Crystal & Space group & Theory & Result \\
\hline
orthorhombic NbSc$_2$LiN$_4$ & Fmm2 & DFT-r2SCAN & distance to the next valence band 1.41 eV \\
C17H15BrO2 & P21 & r2SCAN+rVV10 & volume 9.5 Å³ per atom \\